Simulation summary

We ran r2SCAN+rVV10 on the etch step (*O)3Si(OH) + H2O(g) + NH3(g) → (*O)2Si(OH)2 + *OH + NH3(g) (H2O breaking the Si-O back bond, with NH3 as the proton's relay) on amorphous SiO2 surface bearing 4.1 OH per square nanometer (reacting Si initially has O nearest neighbors at 1.59, 1.62, 1.64 and 1.65 Å and loses its bond to the one at 1.62 Å, 1.45 nm² cell) (remark: this method missed its lab check on barriers; a better way to the gas may need less; one patch of a glass that a learned potential made; one site of one small amorphous model; the saddle covers only part of the step; the surface is metastable, as it has a lower form) and found that its max(E_later − E_earlier) over all pairs of states on the reaction pathway, desorption included is 1.69 eV.